With DFT (r2SCAN), we obtain for tetragonal AlZnCuNi (P4mm) a reflectivity at 450 nm of 46 %, a reflectivity at 550 nm of 39 %, a reflectivity at 633 nm of 58 % and a reflectivity at 650 nm of 61 %.